Calculated properties

* hexagonal Sc₅Ge₃ [#193], face: (0 0 1): DFT-r2SCAN surface energy of the lowest termination of (001) 1.27 J/m²